Simulation summary

compound	case	theory	remark	d_min(Si-Mo) [angstrom]	Q_Bader of solute Si [e]	increase in normal expansion over the pure, solute-free grain boundary [angstrom]
bcc-Mo Σ17(530)[001] STGB (solute: Si)	substituting for Mo, 1.15 solute atoms per nm²	r2SCAN meta-GGA	the solute changed the boundary's structure	2.45	-0.57	-0.04